Calculated properties

Pd4Cu3Ga2 [P-3m1] by r2SCAN meta-GGA => unscreened free-electron (Drude) plasma energy 5.99 eV, lowest of the three principal unscreened plasma energies 3.99 eV, energy of the lowest plasmon mode 12.90 eV, quasi-static Q<sub>LSPR</sub> (−ε<sub>1</sub>/ε<sub>2</sub>) at 633 nm 0.83, solar absorptance of an opaque sample 31 %, visible light transmittance of a 10 nm film 36 %
trigonal AgZn<sub>6</sub>Al<sub>3</sub> [P-3m1, trigonal] by r2SCAN meta-GGA => unscreened free-electron (Drude) plasma energy 8.35 eV, lowest of the three principal unscreened plasma energies 7.53 eV, energy of the lowest plasmon mode 13.02 eV, quasi-static Q<sub>LSPR</sub> (−ε<sub>1</sub>/ε<sub>2</sub>) at 633 nm 1.4, solar absorptance of an opaque sample 16 %, visible light transmittance of a 10 nm film 11 %
tetragonal Sr<sub>2</sub>RhPd<sub>3</sub>Ga<sub>4</sub> [P-4m2, tetragonal] by r2SCAN meta-GGA => unscreened free-electron (Drude) plasma energy 4.27 eV, lowest of the three principal unscreened plasma energies 3.64 eV, energy of the lowest plasmon mode 12.31 eV, quasi-static Q<sub>LSPR</sub> (−ε<sub>1</sub>/ε<sub>2</sub>) at 633 nm 0.81, solar absorptance of an opaque sample 31 %, visible light transmittance of a 10 nm film 35 %
Zr2NiIr3Si4 [P-4m2] by r2SCAN meta-GGA => unscreened free-electron (Drude) plasma energy 3.84 eV, lowest of the three principal unscreened plasma energies 3.28 eV, energy of the lowest plasmon mode 21.03 eV, solar absorptance of an opaque sample 45 %, visible light transmittance of a 10 nm film 27 %, width of the energy range where the principal components of Re ε differ in sign 0.00 eV